{"formula": "layered hexagonal AlN alloyed with Li and P (4.17% and 4.17% of the cation sublattice, respectively), flat layers imposed", "case": "0 GPa, Al44Li2P2N48 quasirandom supercell, single configuration", "xc": "HSE06 on r²SCAN+rVV10 geometries", "remark": "not checked against measurements", "highest filled level relative to the wurtzite phase's (aligned at the anions) [eV]": 0.51, "lowest empty level relative to the wurtzite phase's (aligned at the anions) [eV]": -0.30}
{"formula": "amorphous In-Ga oxide (In:Ga = 2:1)", "case": "Ga atom (neighbours O at 1.84, 1.87, 1.92 and 1.97 Å; H at 1.73 Å; nearest metal In at 3.11 Å; 1.73 Å from the defect) at an O vacancy with one H 4.3 Å away (charge -1; as H on metal; the missing O was bonded to 2 In and 1 Ga; the metals nearest to the vacant site are In at 1.8 Å, In at 2.0 Å, In at 2.2 Å, In at 2.3 Å and In at 3.8 Å)", "xc": "LAK on r²SCAN geometries", "remark": "such values missed their lab check; a learned potential made the glass; it may ionize in a larger cell; metals trap two of the electrons, and in HSE06 such forms are almost never as stable as charge +1", "quadrupole coupling C_Q of ⁷¹Ga [MHz]": -10.6, "field-gradient asymmetry η": 0.23}
{"formula": "the reaction SiBr2N(CH3)2* → SiBrN(CH3)2* + Br* on Sc/Si-terminated ScSi(010) (axes c < a < b)", "xc": "harmonic transition-state theory on optB88-vdW//rev-vdW-DF2", "remark": "the same calculation in rev-vdW-DF2 missed its lab check on barriers; a reactant or product has no intact minimum; further bonds break past the saddle", "log10 of the forward rate constant in s⁻¹ (200 °C)": 11.8, "log10 of the forward rate constant in s⁻¹ (300 °C)": 12.0, "log10 of the forward rate constant in s⁻¹ (400 °C)": 12.1}
{"formula": "6-atom Mn cluster on the β-Si3N4(10-10) surface terminated by 4.5 NH2 and 4.5 NH per nm²", "case": "lowest-lying isomer found, unreacted with the support", "xc": "r²SCAN+rVV10", "remark": "this method missed its lab check; includes a change of depth between the clusters; its magnetic state differs between methods", "energy to split into adsorbed clusters of 4 and 2 atoms [eV]": 2.64}
{"formula": "gaseous Ti(CF3)4", "case": "name: tetrakis(trifluoromethyl)titanium", "xc": "binary-encounter-Bethe (BEB) theory on Hartree-Fock orbitals with an ωB97M-V threshold", "remark": "not checked against measurements; its ionization threshold is unsure", "peak total electron-impact ionization cross section [Å²]": 18.6, "electron energy at the peak of the ionization cross section [eV]": 126}
{"formula": "clean Ni(111)", "case": "surface Ni atom (bonded to 9 Ni, and to O and C of the adsorbate; 0.1 Å above the adsorbate-free surface's top heavy atom; one of 2 alike) beside reacted Mo(CO)6 (split into C5MoO5 (on Ni) and CO (on Ni)), adsorbed at an areal density of 1.20/nm²", "xc": "r²SCAN ΔSCF on r²SCAN+rVV10 geometries", "remark": "its lab check passed, but had no case like this; other products may be lower; about the mean of a spin-split line", "core-level Ni 2p3/2 binding-energy shift (relative to the substrate's own line) [eV]": -0.21, "initial-state part of the Ni 2p3/2 shift (relative to the substrate's own line) [eV]": -0.18, "final-state (screening) part of the Ni 2p3/2 shift (relative to the substrate's own line) [eV]": -0.03}
{"formula": "amorphous indium gallium oxide with an atomic In:Ga ratio of 3:1", "case": "Ga atom (bonded to 5 O; to 4 O without the defect; 3.78 Å from the defect) at an O vacancy (charge 0; the missing O was bonded to 3 In and 1 Ga; nearest metals In at 1.5 Å, In at 2.4 Å, Ga at 2.5 Å, In at 2.6 Å and In at 2.8 Å)", "xc": "DFT (r2SCAN)", "remark": "not checked against measurements; a learned potential made the glass; it may ionize in a larger cell; includes a lasting rearrangement of the glass; with the core hole its sign may differ", "initial-state Ga 1s binding-energy shift (relative to its element's mean in the defect-free film) [eV]": -0.28, "initial-state Ga 1s binding-energy shift (relative to the same atom without the defect) [eV]": 0.13}
{"formula": "monoclinic HfO2", "sg": "P21/c", "case": "W-C pair (WHf–CO), charge -1, spin 1/2, on the O site with 4 Hf at a mean 2.20 Å, about C1 symmetry, nucleus: O with 3 Hf at 2.06 to 2.10 Å and 1 W at 2.71 Å, 2.71 Å from the atom with the most spin", "xc": "r²SCAN on HSE06 geometries", "quadrupole coupling eQVzz/h of ¹⁷O [MHz]": 1.52, "net spin on the atom (in its Voronoi cell) [electrons]": 0.029}
{"formula": "InP", "case": "substitutional Cr impurity at the In site (CrIn), N↑ − N↓ equivalent to 3 μB at q = 0 and 4 μB at q = -1", "xc": "DFT (r2SCAN)", "remark": "this method missed its lab check", "transition level above valence band (0/-1) [eV]": 0.85, "transition level below conduction band (0/-1) [eV]": 0.18, "lab value": "InP (F-43m): defect level above the valence band = 0.96 eV (for Cr, acceptor, substitutional, PICTS), defect level below the conduction band = 0.39 eV (for Cr, acceptor, isolated substitutional, temperature-dependent resistivity and Hall)"}
{"formula": "antipolar orthorhombic (Pbca) HfO2 with Sr on 3.12% of the cation sites and compensating vacancies on 1.56% of the O sites", "case": "clamped to the polar phase's (001) plane at +2% biaxial strain, in its own lowest orientation, one quasi-random Hf31SrO63 cell", "xc": "r²SCAN+rVV10", "mean Bader charge of Sr [e]": 1.60, "mean Bader charge of Hf [e]": 2.73, "mean Bader charge of O [e]": -1.37}
{"formula": "amorphous InGaZnO4 with a low mass density of 5.24 g cm⁻³", "case": "Ga atom (bonded to 4 O; 2.83 Å from the defect) at an O vacancy (charge +2; the missing O was bonded to 1 In, 1 Ga and 1 Zn; nearest metals Ga at 2.4 Å, In at 2.5 Å, Zn at 2.6 Å, Ga at 2.8 Å and Zn at 3.3 Å)", "xc": "DFT (r2SCAN)", "remark": "not checked against measurements; a learned potential made the glass; without the cell's charged background, about 0.2 eV higher per unit of positive charge; with the core hole its sign may differ", "initial-state Ga 1s binding-energy shift (relative to its element's mean in the defect-free film) [eV]": 0.54, "initial-state Ga 1s binding-energy shift (relative to the same atom without the defect) [eV]": 0.16}
{"formula": "polar orthorhombic (Pca21) Hf0.5Zr0.5O2 with Gd on 6.25% of the cation sites, Ti on 3.12% of the cation sites and compensating vacancies on 1.56% of the O sites", "case": "stress-free, one quasi-random Zr15Hf14Gd2TiO63 cell, single domain, axis 1 the long one and 3 along the polarization as counted from fluorite", "xc": "DFT (r2SCAN)", "remark": "not checked against measurements", "piezoelectric constant e31 [C/m²]": -2.18, "piezoelectric constant e32 [C/m²]": -1.68, "piezoelectric constant e15 [C/m²]": -0.27, "piezoelectric constant e24 [C/m²]": 0.71}
{"formula": "amorphous In-Ga-Zn oxide (In:Ga:Zn = 1:3:6)", "case": "O atom (neighbours Zn at 1.90 Å (which has 4 O), Zn at 1.93 Å (4 O), Zn at 2.06 Å (4 O), Ga at 2.06 Å (5 O); 3.17 Å from the defect) at interstitial H (charge -1; as H on metal; nearest metals Zn at 1.7 Å, Zn at 1.9 Å, Zn at 2.0 Å, Zn at 3.1 Å and Zn at 3.4 Å)", "xc": "HSE06 on r²SCAN geometries", "remark": "such values missed their lab check; a learned potential made the glass; usually not the lowest form at this charge; includes a lasting rearrangement of the glass", "quadrupole coupling C_Q of ¹⁷O [MHz]": 3.23, "field-gradient asymmetry η": 0.67}
{"formula": "post-reaction complex for the gas-phase ligand metathesis CoCl2 + AlI3 → CoClI + AlClI2", "case": "multiplicity = 4", "xc": "PBE0-D3(BJ)//ωB97X-D3(BJ)", "remark": "not checked against measurements", "enthalpy at 298 K relative to the separated reactants [kJ/mol]": -181.2}
{"formula": "beta-Ga2O3", "sg": "C2/m", "case": "Al on Ga's site next to Si on Ga's site, charge +1, at a 6-fold site of Ga and a 4-fold site of Ga, Cs symmetry, local vibrational mode: the 2nd highest of 4", "xc": "PBEsol at r²SCAN's lattice", "remark": "its lab check passed, but had no case like this", "harmonic wavenumber [cm-1]": 861}
{"formula": "a-InGaZnO (In:Ga:Zn = 1:2:1)", "case": "O atom (bonded to 2 In and 2 Ga; 2.96 Å from the defect) at interstitial H (charge -1; as a hydroxyl; nearest metals Ga at 2.4 Å, Ga at 2.5 Å, In at 3.1 Å, Ga at 3.3 Å and Ga at 3.3 Å)", "xc": "LAK on r²SCAN geometries", "remark": "such values missed their lab check; a learned potential made the glass; metals trap two of the electrons, and in HSE06 such forms are almost never as stable as charge +1; includes a lasting rearrangement of the glass; the sign means little, as η is near 1", "quadrupole coupling C_Q of ¹⁷O [MHz]": -3.46}